Simulation summary

Formula  Space group  Method  Modulus of rigidity (G) [GPa]  Elastic modulus [GPa]
CsOsRe2Se4Cl3  #9  r²SCAN+rVV10  7  20
SrYF5  C2/c  r2SCAN  32.1  85.4
CeNi2GeN  #63  r2SCAN  81  210
Li24Nb7MoO32  Cm  r2SCAN  64  159